Calculations on Ru replacing Si at the bcc Ta(110)/C54 TiSi$_{2}$(001) coincidence interface (one solute atom per 1.18 nm², matched at 6:15 surface cells, rotated by 10.7°, Ta strained by 1.6% and 0.2%, with a the shortest axis and c the longest) with DFT (PBEsol) (remark: not checked against measurements; an idealized interface, with no sites tried inside the Ta) yield a segregation energy from a substitutional site in bulk TiSi2 (negative if bound) (most stable site) of -2.35 eV. With LAK on r2SCAN geometries, we obtain for an O atom (bonded to 2 In and 2 Zn; 2.80 Å from the defect) at interstitial H (charge -1; as H on metal; nearest metals In at 1.9 Å, In at 2.0 Å, In at 3.0 Å, Zn at 3.5 Å and Zn at 3.6 Å) in amorphous phase of In-Ga-Zn-O with 2:1:3 cation stoichiometry (remark: such values missed their lab check; a learned potential made the glass; usually not the lowest form at this charge; includes a lasting rearrangement of the glass) a quadrupole coupling C_Q of ¹⁷O of -2.50 MHz.